Within r2SCAN+rVV10, C<sub>4</sub>H<sub>14</sub>F<sub>2</sub>N<sub>2</sub>O<sub>10</sub>P<sub>2</sub>U<sub>2</sub> in P-1, #2 is found to have a second-order elastic constant C<sub>11</sub> of 35.4 GPa, a second-order elastic constant C<sub>12</sub> of 19.0 GPa, a second-order elastic constant C<sub>13</sub> of 11.5 GPa, a second-order elastic constant C<sub>22</sub> of 77.0 GPa, a second-order elastic constant C<sub>23</sub> of 16.6 GPa and a second-order elastic constant C<sub>33</sub> of 45.9 GPa.